DFT results

At the r²SCAN level, CaP6N12H4 (Cmce) shows a frequency of the highest polar LO mode of 3418 cm^-1.

At the r2SCAN+U+rVV10 and HSE06 level, trivanadium heptoxide (Pmmn, #59) shows a frequency of the highest polar LO mode of 1112 cm^-1.

According to r²SCAN, LaAsO3 (P2_1/c, #14) has a frequency of the highest polar LO mode of 801 cm^-1.

According to r²SCAN, CaPtO3 (Cmcm) has a frequency of the highest polar LO mode of 694 cm^-1.

According to r²SCAN, alpha-lithium aluminum oxide (R-3m, #166) has a frequency of the highest polar LO mode of 856 cm^-1.

According to r2SCAN and r2SCAN+rVV10, GeSbSe (Pnna, #52) has a frequency of the highest polar LO mode of 304 cm^-1.

According to r²SCAN, Al3Ca3SbSi2O14 (P321, #150) has a frequency of the highest polar LO mode of 1053 cm^-1.

At the r2SCAN and r2SCAN+rVV10 level, PtRb2Se2 (Immm, #71) shows a frequency of the highest polar LO mode of 230 cm^-1.